{"formula": "aluminum", "sg": "Fm-3m", "case": "uniaxial tension along [100] superimposed on a constant hydrostatic tensile stress of 2 GPa, other stress components relaxed, stress and strain relative to the hydrostatic state", "xc": "r²SCAN", "strain enthalpy at 15% tensile strain [meV atom⁻¹]": 82.0, "strain enthalpy at 17.5% tensile strain [meV atom⁻¹]": 106.7}